Simulation summary

Q: What does DFT-HSE06 give for CrFe2Ir9 in P-3m1?
A: The ΔEf is -0.16 eV atom⁻¹.

Task: estimate the DFT-r2SCAN result for HfTiPd₄Al₂ in #187.
Answer: ρ(300 K) 30.7 uOhm cm

Task: estimate the DFT-PBEsol result for NiCu₄Sn in #216.
Answer: volumetric mass density 9.249 g/cc, ⟨dNN⟩ 2.522 Å, length of lattice vector a 6.767 Å and avg. NN distance at the Ni site (16 neighbors) 2.836 Å

Q: What does DFT-PBEsol give for BaCaCu4In2 in Pmm2?
A: The ΔEf is -0.16 eV atom⁻¹.

Task: estimate the TPSS result for V₅Ir in #65.
Answer: calculated bandgap 0.00 eV

Q: What does DFT-PBEsol give for BeCdSe₂ in #115 (-0.5% biaxial strain in the (001) plane)?
A: The E(ε) − E(0) is 0.281 meV/atom and the average in-plane stress (σxx + σyy)/2 (tensile > 0) is -0.390 GPa.

Task: estimate the DFT-PBEsol result for AlB4N5 in R3m (at 10 GPa).
Answer: calculated bandgap 2.47 eV

Task: estimate the DFT-HSE06 result for beta-NaFeO2-type zinc germanium nitride (+2% uniaxial strain along [100], other dimensions held).
Answer: calculated minimum vertical band gap 3.158 eV
As measured, unstrained ZnGeN2 (orthorhombic, Pna21) has a band gap of 3.3 eV (direct).